First-principles data

| Formula | Symmetry | System | Theory | Remark | Result |
|---|---|---|---|---|---|
| amorphous indium gallium zinc oxide with an atomic ratio of In:Ga:Zn = 1:4:1 | - | O atom (bonded to 1 In and 2 Ga at 1.82 to 2.10 Å) (the lower in coupling of 2 such), pristine structure from quench run 4 | r²SCAN | such values missed their lab check; a learned potential made the glass | nuclear quadrupole coupling constant C_Q of ¹⁷O 4.33 MHz; EFG tensor asymmetry 0.85 |
| Ni2Al3 | P-3m1 | vacancy-mediated migration of Ge, substituting for Al, as a complex with a vacant Al site | PBEsol on r2SCAN geometries | not checked against measurements; a lower resting form in this method isn't counted | vacancy–solute binding energy, positive for attraction 0.22 eV |
| bilayer of a-Al2O3 on top of a-InGaZnO4 | - | Ga atom (bonded to 3 O at 1.80 to 1.94 Å and 1 N at 1.85 Å; bonded to the added N; 0.7 Å into the amorphous InGaZnO4 from the interface) at an O vacancy with 2 N in place of 2 O beside it (charge +2; 0.8 Å into the amorphous InGaZnO4 from the interface) in a stack | PBEsol ΔSCF on HSE06 geometries | atoms' shifts narrowly missed their lab check; one small model of the interface; includes a wider rearrangement of the stack | ΔBE(Ga 2p) vs. the interior mean of defect-free amorphous InGaZnO4 0.00 eV; gallium 2p chemical shift excluding final-state screening, referred to the average photoemission line inside the amorphous InGaZnO4 film without the defect 0.09 eV; Ga 2p binding energy shift arising from final-state effects, relative to the average line inside the amorphous InGaZnO4 in the absence of the defect -0.09 eV |
| Ge–Si bond-breaking reaction in the etching of SiGe by aqueous OH⁻ with N(CH3)4⁺, modeled by the GeH(OH)2-SiH3 cluster | - | associative route in 1 M pre-associated etchant with 3 extra explicit solvent waters | r2SCAN-D4/SMD//B3LYP-D4 | this method missed its lab check | Gibbs free energy of the product complex relative to the separated reactants at 25 °C -25.2 kJ/mol |
| Y- and W-codoped o-Hf0.5Zr0.5O2 (Pca2₁), Y at 12.5% and W at 6.25% of the cation sublattice | - | zero external stress, single Hf13Zr13Y4W2O64 SQS cell, concerted ferroelectric switching via tetragonal geometry | r2SCAN+rVV10 | - | saddle-point volume per cation site 34.49 Å^3; theoretical band gap (at the transition state) 2.91 eV |
| amorphous In-Ga oxide (In:Ga = 1:2) | - | In atom (with a share of the trapped electrons; neighbours O at 2.20, 2.26, 2.35, 2.48 and 2.64 Å; nearest metal In at 3.08 Å; 2.53 Å from the defect) at interstitial H (charge -1; as a hydroxyl; nearest metals Ga at 2.3 Å, Ga at 2.5 Å, In at 2.5 Å, Ga at 2.9 Å and In at 3.0 Å) | r2SCAN ΔSCF | not checked against measurements; a learned potential made the glass; metals trap two of the electrons, and in HSE06 such forms are almost never as stable as charge +1; includes a lasting rearrangement of the glass; without the cell's charged background, about 0.2 eV higher per unit of positive charge | In 3d core-level binding energy shift relative to the In average in the defect-free film -0.40 eV |
| ZrCpCl3 adsorbed on Al-terminated D023-ZrAl3(110) | - | - | detailed balance with unit sticking on rev-vdW-DF2 | this method missed its lab check on binding energies | log10 k_des (s⁻¹) at 200 °C 1.7; log10 k_des (s⁻¹) at 300 °C 4.6; log10 k_des (s⁻¹) at 400 °C 6.6 |
| α-Al₂O₃ | R3̄c | substitutional bismuth on the aluminum site, charge -1, spin 1/2, about C3 symmetry, nucleus: O with 3 Al at 1.81 to 1.91 Å and 1 Bi at 2.14 Å, 2.14 Å from the atom with the most spin, mean of 3 alike | PBEsol on HSE06 geometries | - | ¹⁷O A_iso -0.13 MHz; anisotropic part b of the ¹⁷O hyperfine interaction (A∥ = a_iso + 2b) -3.55 MHz; ¹⁷O quadrupolar coupling constant CQ -2.07 MHz; atomic spin population (Voronoi partitioning) 0.030 electrons |
| α-cristobalite SiO2(101) with 4.9 single silanols per nm² | - | reaction O-AlMe2* + H2O2 → O-AlMe(OOH)* + CH4 (co-reactant's ligand exchange; following O-H* + AlMe3 → O-AlMe2* + CH4; the grafted Al is bonded to one O and one OH of the surface), 1.63 nm² cell | r2SCAN+rVV10 | - | energy of the slab's highest occupied state with respect to vacuum after reaction and desorption of any gaseous byproduct -7.41 eV; slab ε_LUMO referenced to the vacuum level (after the step, any evolved gas removed) -2.73 eV; post-step minus pre-step surface dipole moment per cell (outward positive, any released gas excluded) -0.01 e Å |
| hexagonal La2O3(0001) hydroxylated to 10.0 OH groups per nm² | - | band of the bend of OH bonded to three La (mixed with the antisymmetric La-O stretch of OH bonded to three La; the 5th highest in wavenumber of 6 such; 6 modes per cell), 1.2 nm² supercell | r2SCAN+rVV10 | not checked against measurements; one of several forms of this termination | IR band intensity per simulation cell (electric field along the surface normal) 20 km/mol |
| amorphous In-Ga oxide (In:Ga = 1:5) | - | O atom (bonded to 3 Ga; 2.55 Å from the defect) at an O vacancy holding one H (charge -1; as H on metal; the missing O was bonded to 3 Ga; nearest metals Ga at 1.7 Å, Ga at 1.8 Å, Ga at 2.2 Å, In at 3.2 Å and Ga at 3.4 Å) | r²SCAN | not checked against measurements; a learned potential made the glass; metals trap two of the electrons, and in HSE06 such forms are almost never as stable as charge +1; without the cell's charged background, about 0.2 eV higher per unit of positive charge; with the core hole its sign may differ | O 1s binding energy shift without final-state effects, relative to the O average in the defect-free film 0.51 eV; initial-state chemical shift of the O 1s XPS binding energy from the same atom's defect-free value -0.05 eV |
| rutile TiO2 | P42/mnm | vacancy of Ti, net spin 1 μB at charge -3 and 0 μB at charge -4 | r²SCAN | one charge is never the lowest (negative U); one charge would lose its carrier to a band; depends on the cell's size; such barriers missed their lab check, and real ones can be far lower | height of the crossing point above the initial-state minimum in the configuration coordinate diagram, electron capture at q = -3 0.35 eV |
| 5-atom zinc cluster on the bare (0001) face of β-Si3N4 | - | lowest-energy isomer identified, without surface reaction | r2SCAN+rVV10 | this method missed its lab check; the surface is metastable, as it has a lower form | energy per metal atom referenced to the bulk phase of the metal -0.37 eV; E_bind per atom, free-atom reference (positive = stable) 2.06 eV; energy required to break up into separate 3- and 2-atom clusters on the surface -0.36 eV |
| antipolar Pbca phase of Hf0.5Zr0.5O2 | - | in-plane cell vectors of the polar phase's (101) plane scaled by -3% biaxial strain, own orientation of lowest energy, one special quasi-random Hf16Zr16O64 cell | r2SCAN+rVV10 | not checked against measurements | theoretical band gap 4.55 eV |
| GaN (P63mc) with F on 6.25% of the N sites (2.7×10²¹ cm⁻³) | - | periodic array of neutral dopants, at the undoped r2SCAN lattice, site symmetry m, no spin-orbit coupling | LAK on r2SCAN geometries | not checked against measurements; another form is close in energy, and other methods may prefer it; the conduction band edge is ill-defined | dopant-induced shift of the lowest CBM sublevel -2.222 eV; Bloch spectral weight of the lowest-lying level of the split CB edge 23 %; doping-induced shift of the second-lowest level of the split conduction band edge 0.538 eV; spectral weight of the second-lowest sublevel of the split CBM 67 % |
| amorphous In-Zn oxide (In:Zn = 1:3) | - | Zn atom (neighbours O at 1.99, 2.01 and 2.06 Å; H at 1.56 Å; nearest metal Zn at 2.88 Å; 1.56 Å from the defect) at interstitial H (charge -1; as H on metal; nearest metals Zn at 1.6 Å, Zn at 2.4 Å, Zn at 2.4 Å, Zn at 2.7 Å and Zn at 3.2 Å) | r²SCAN | not checked against measurements; a learned potential made the glass; usually not the lowest form at this charge; includes a lasting rearrangement of the glass; without the cell's charged background, about 0.2 eV higher per unit of positive charge; with the core hole its sign may differ | Zn 1s binding energy shift without final-state effects, relative to the Zn average in the defect-free film 0.67 eV; initial-state chemical shift of the Zn 1s XPS binding energy from the same atom's defect-free value 0.32 eV |
| gallium zinc oxide (amorphous, 2 Ga per 1 Zn) | - | O atom (bonded to 2 Ga; to 3 Ga without the defect; 2.61 Å from the defect) at interstitial H (charge +1; as a hydroxyl; nearest metals Ga at 2.4 Å, Ga at 2.4 Å, Ga at 2.6 Å, Ga at 2.9 Å and Ga at 2.9 Å) | HSE06 on r2SCAN geometries | such values missed their lab check; a learned potential made the glass; includes a lasting rearrangement of the glass | nuclear quadrupole coupling constant C_Q of ¹⁷O -7.16 MHz |
| monoclinic HfO2 | P21/c | Mg on Hf's site next to W on Hf's site, charge -2, spin 1, about C1 symmetry, nucleus: O with 1 W at 1.96 Å, 1 Hf at 1.99 Å and 1 Mg at 2.17 Å, 1.96 Å from the atom with the most spin | r2SCAN on HSE06 geometries | in a test radical the isotropic part was over 25% off the all-electron value | ¹⁷O A_iso -3.01 MHz; anisotropic part b of the ¹⁷O hyperfine interaction (A∥ = a_iso + 2b) -2.76 MHz |
| amorphous indium gallium zinc oxide with an atomic ratio of In:Ga:Zn = 3:2:1 | - | O atom (bonded to 2 In, 1 Ga and 1 Zn; 3.98 Å from the defect) at interstitial H (charge +1; as a hydroxyl; nearest metals Ga at 2.4 Å, In at 2.6 Å, Ga at 2.7 Å, Ga at 3.1 Å and Ga at 3.2 Å) | LAK on r2SCAN geometries | such values missed their lab check; a learned potential made the glass; includes a lasting rearrangement of the glass | nuclear quadrupole coupling constant C_Q of ¹⁷O 4.52 MHz |
| Cu at the bcc W Σ9 (114)[1-10] symmetric tilt GB | - | 1 solute atom per 0.85 nm² | r²SCAN | not checked against measurements | free-surface segregation energy, ΔE_seg^FS, relative to substitutional solute in bulk W, for the lowest-energy site on either fracture surface (negative = segregation favored) -2.32 eV |
| RuCl2(CO)3* + AlH2* → RuCl(CO)3* + AlH2Cl* step on the (110) surface of RuAl with mixed Al/Ru termination | - | - | optB88-vdW//rev-vdW-DF2 | this method puts whole depositions too far uphill | ΔrE for separately adsorbed species -1.46 eV |
| NH-precovered Ru(10-15) (8.9 NH per nm²) with adsorbed N2 | - | 1.35 nm² surface supercell | optB88-vdW//rev-vdW-DF2 | the same calculation in rev-vdW-DF2 missed its lab check on clean surfaces | energy of adsorption (negative = exothermic) -0.16 eV; ΔΔE_ads vs. clean surface (positive = weaker binding) 0.74 eV |
| α-In2Se3-type monolayer Al2S2Se (S-Al-S-Al-Se, bottom to top) | - | AbBaC polar variant clamped to the reference lattice, the reference being the polar form with tetrahedral metal at the bottom | r²SCAN | not checked against measurements | energy relative to the polar phase 4.47 meV per 5-atom cell |
| 3C-carborundum | - | W substituting for Si (W_Si), 3C polytype, charge 0, spin 1, about Td symmetry, nucleus: C with 3 Si at 1.87 Å and 1 W at 2.03 Å, 2.03 Å from the atom with the most spin, mean of 4 alike | HSE | - | isotropic ¹³C hyperfine coupling constant -14.0 MHz; anisotropic ¹³C HFC A_aniso (A∥ = A_iso + 2A_aniso) -0.20 MHz; atomic spin population (Voronoi partitioning) 0.048 electrons; s contribution to the site's PAW-sphere spin magnetisation -0.004 electrons; net p-electron spin within the atom's projector augmented-wave sphere -0.015 electrons |